bare AlN (10$\bar{1}$0) substrate, surface Al atom (bonded to 3 N, and to O of the adsorbate; 0.1 Å above the adsorbate-free surface's top heavy atom) beside reacted EtOH (split into C2H5O (on Al) and H (on N)), surface concentration Γ = 1.08 nm⁻² by r²SCAN+rVV10 (remark: other products may be lower) => shortest bond length Al-N 1.88 Å, longest bond length Al-N 1.92 Å, bond length Al-O (to the adsorbate) 1.72 Å